RhSr15Ge16O48 (Fmm2); r²SCANh; density 6.40 g/cm3; ΔE vs. competing phases 113 meV/atom
MoGaO3 (C2/c); r²SCAN+U; density 5.46 g/cm3; ΔE vs. competing phases 92 meV/atom
Ga2BaSe4 (Cccm); r²SCAN; density 4.77 g/cm3; ΔE vs. competing phases -38 meV/atom; cohesive energy (E_coh) 3.83 eV/atom; vs observed: density = 4.78 g/cm³ (SrAl2Se4 type, directly measured density)
ThCr2Si2-type Pd2SrSb2 (I4/mmm); r²SCAN+rVV10; density 7.71 g/cm3; ΔE vs. competing phases 15 meV/atom; cohesive energy (E_coh) 4.10 eV/atom; D(EF) 0.35 per eV per atom
Al6Ru3Mn2 (I4/mmm); r²SCAN; density 6.37 g/cm3; cohesive energy (E_coh) 4.78 eV/atom; D(EF) 0.534 per eV per atom
LiH2SeI (P21); optB86b-vdW; density 3.09 g/cm3; ΔE vs. competing phases 44 meV/atom
ZrTaN (P4/nmm); r²SCAN; density 11.15 g/cm3; ΔE vs. competing phases 13 meV/atom; cohesive energy (E_coh) 7.41 eV/atom; D(EF) 0.58 per eV per atom
SnCaF6 (R-3); r²SCAN+rVV10; density 3.80 g/cm3; ΔE vs. competing phases -71 meV/atom; cohesive energy (E_coh) 4.69 eV/atom
Cd7PdSi8As4P12 (P1); r²SCANh; density 4.35 g/cm3; ΔE vs. competing phases 43 meV/atom
K3SbTe3 (P213); r²SCAN+rVV10; density 3.76 g/cm3; ΔE vs. competing phases -56 meV/atom; cohesive energy (E_coh) 2.79 eV/atom
ZnCdTe2 (P-4m2); r²SCAN+rVV10; density 5.76 g/cm3; ΔE vs. competing phases 12 meV/atom; cohesive energy (E_coh) 2.52 eV/atom
AgHf (P4/nmm); r²SCAN; density 12.36 g/cm3; ΔE vs. competing phases -32 meV/atom; cohesive energy (E_coh) 4.76 eV/atom; D(EF) 0.53 per eV per atom
Ag2BaGeTe4 (I222); r²SCAN; density 5.86 g/cm3; ΔE vs. competing phases 10 meV/atom; cohesive energy (E_coh) 3.21 eV/atom; D(EF) 0.04 per eV per atom
Ni6LaSi4 (P-6m2); r²SCAN; density 7.01 g/cm3; ΔE vs. competing phases 49 meV/atom; cohesive energy (E_coh) 5.20 eV/atom; D(EF) 0.54 per eV per atom
GeMoO2 (P-1); r²SCAN; density 6.54 g/cm3; ΔE vs. competing phases 193 meV/atom; cohesive energy (E_coh) 5.19 eV/atom; D(EF) 0.17 per eV per atom
InMoTi2 (P4/mmm); r²SCAN; density 7.32 g/cm3; ΔE vs. competing phases -90 meV/atom; cohesive energy (E_coh) 4.64 eV/atom; D(EF) 0.66 per eV per atom
SnGe2Si (I-42d); r²SCAN; density 4.92 g/cm3; ΔE vs. competing phases 38 meV/atom; cohesive energy (E_coh) 3.88 eV/atom
In4Sb3P (I-42m); r²SCAN+rVV10; density 5.53 g/cm3; ΔE vs. competing phases 19 meV/atom; cohesive energy (E_coh) 3.03 eV/atom
Ta3Dy2Ge4 (Pnma); r²SCAN; density 11.52 g/cm3; ΔE vs. competing phases -62 meV/atom; D(EF) 0.29 per eV per atom
MnAs2Se4 (R-3m); r²SCAN+rVV10; density 5.51 g/cm3; ΔE vs. competing phases 34 meV/atom; cohesive energy (E_coh) 3.24 eV/atom
Ag9Si2O11N (P1); r²SCAN; density 6.34 g/cm3; ΔE vs. competing phases 8 meV/atom; cohesive energy (E_coh) 4.03 eV/atom
In3PdSr2 (Cm); r²SCAN; density 6.26 g/cm3; ΔE vs. competing phases 23 meV/atom; cohesive energy (E_coh) 3.13 eV/atom; D(EF) 0.32 per eV per atom
Bi3Ca4 (I-43d); r²SCAN+rVV10; density 5.92 g/cm3; ΔE vs. competing phases 0 meV/atom; cohesive energy (E_coh) 3.39 eV/atom; D(EF) 0.71 per eV per atom
CdCN2 (I-42d); r²SCAN; density 3.79 g/cm3; ΔE vs. competing phases 59 meV/atom; cohesive energy (E_coh) 4.53 eV/atom